Computed values

| Crystal | Symmetry | Case | expt. | Functional | Remark | Result |
|---|---|---|---|---|---|---|
| VCu2 | Cmcm | - | - | DFT (r2SCAN) | - | average volume per atom 12.1 Å3/atom |
| wurtzite CdTe | P63mc | +2.4% shear strain between [11-20] and [1-100] | unstrained CdTe (F-43m): electron mass 0.11 m_e (density-of-states) | DFT (r2SCAN) | - | electron effective mass 0.09 m₀ |
| Y3O2 | No. 166 | - | - | hybrid DFT (HSE06) | - | ΔE_f -2.30 eV per atom |
| CdSr2GeN | No. 11 | - | - | hybrid DFT (HSE06) | - | DOS within ~0.2 eV of E_F 0.360 states/eV per atom |
| OsBa2P2 | No. 139 | P = 4 GPa | - | DFT (r2SCAN) | - | net magnetic moment μ 0.06 μB per atom |
| BiPt2SbAs2 | No. 4 | - | - | WC | - | DOS within ~0.4 eV of E_F 0.204 states/eV per atom |
| C6H6INO | P21 | at 1 GPa | - | DFT (LDA) | - | hole conductivity effective mass (directional harmonic mean) 1.421 m₀ |
| Ti2MoS4Se2 | No. 164 | - | - | hybrid DFT (HSE06) | - | theoretical electronic band gap 0.00 eV |
| AgCrSc2 | No. 123 | - | - | DFT (PBEsol) | - | net magnetic moment μ 0.51 μB per atom |
| hexaiodobenzene (C6I6) | - | (001)-plane biaxial strain: -2.25% | - | r²SCAN+D3(BJ)-ATM | - | electron effective mass 0.62 m₀ |
| Cr4LaSe8 | No. 166 | FM | - | LAK | doubtful: it includes the strain energy of another functional's geometry | ΔE_f -0.98 eV per atom |
| InGe2 | No. 139 | - | - | hybrid DFT (HSE06) | doubtful: it relaxed to a cell whose proportions differ from the given one's by over 8% | theoretical electronic band gap 0.00 eV |
| Ag3Ti2 | No. 139 | P = 10 GPa | - | rMS-RPBEl | - | net magnetic moment μ 0.40 μB per atom |
| Li3AsO4 | No. 218 | (001)-plane biaxial strain: +1.5% | unstrained Li3AsO4 (orthorhombic, Pnma): density 3.07 g/cm³ | hybrid DFT (HSE06) | - | crystallographic density D_x 3.166 g/cm^3; mean NN distance 1.830 Å; distance from arsenic to the closest atom in its first coordination shell 1.698 Å; first-shell As bond distance (max.) 1.698 Å; lattice strain Δd/d_0 of the (001) planes -0.774 % |
| Zr4C2SbS | No. 187 | - | - | vdW-DF | - | DOS within ~0.2 eV of E_F 0.396 states/eV per atom |
| Pb3Mg2SSe4 | No. 160 | - | - | vdW-DF-C09 | doubtful: it includes the strain energy of another functional's geometry | ΔE_f -0.70 eV per atom |